Computed values

## In2N4ScY in Pmm2
DFT (PBE) results
calculated band gap: 1.3 eV

## ordered AlP0.25As0.5Sb0.25 in Pm, biaxial ε∥ = -1.5%, (010) plane
PET-OMAD-S (machine-learned potential) results
energy relative to the unstrained cell: 4.230 meV/atom
mean in-plane stress, positive in tension: -1.888 GPa